First-principles data

At the r2SCAN level, monoclinic WVZr₄N₆ [C2/m] (remark: not the ground state; doubtful: the cell and its end members may not have kept one structure) shows a mixing enthalpy with respect to Immm Zr₂VN₃ and Immm Zr₂WN₃ of -21.75 meV per atom.